Calculated properties

MACE-MPA-0 (machine-learned potential) run on C5 Nb4 (I4/m) (remark: without LO-TO splitting) finished: highest-frequency Γ mode without LO–TO splitting = 602 cm⁻¹
r2SCAN meta-GGA run on BaCrO4 (I41/a), -1.5% uniaxial strain along [100] (remark: doubtful) finished: directionally averaged hole effective mass (harmonic mean) = 2.444 mₑ
SOGGA11-X run on Ca6 Hf1 S8 (Fm-3m), [111] axis strained uniaxially by +3% finished: calculated energy gap = 5.1 eV
SG4 run on Mo1 Nb1 S2 Se2 (R3m) (remark: doubtful: it includes the strain energy of another functional's geometry) finished: formation energy = -0.9 eV per atom
SevenNet-0 (machine-learned potential) run on Hf1 Li1 Pd2 (Fm-3m), with the lattice vectors of MgHfPd2 finished: elastic constant C11 = 79.47 GPa, elastic constant C12 = 84.78 GPa, elastic constant C44 = 13.17 GPa
r2SCAN meta-GGA run on La3Pt3Bi4 (I-43d), +2% biaxial strain in the (001) plane, other dimensions held finished: mean nearest-neighbor separation = 2.965 Å, shortest Bi–neighbor distance in the first coordination shell = 2.879 Å, distance from Bi to its farthest first-shell neighbor = 2.904 Å
PET-OMat-S (machine-learned potential) run on ordered Sn0.75Ge0.25Te (Cmmm) finished: E − E(P2/c ordering) = 2.565 meV/atom
HSE06 hybrid DFT run on Ag7 La1 O12 (Im-3) finished: DOS within ~0.4 eV of EF = 0.207 states/eV per atom